DFT results

According to r2SCAN+rVV10, a surface Ti atom (bonded to 6 O; 1.4 Å below the adsorbate-free surface's top heavy atom; one of 2 alike) beside intact adsorbed HfF4 on hydroxylated anatase TiO2(001) slab with 4.7 terminally bound OH per nm² of surface (coverage = 0.78/nm2) (remark: the real surface's full reconstruction is left out) has a shortest Ti-O bond distance of 1.82 angstrom and a largest bond length d(Ti–O) of 2.16 angstrom.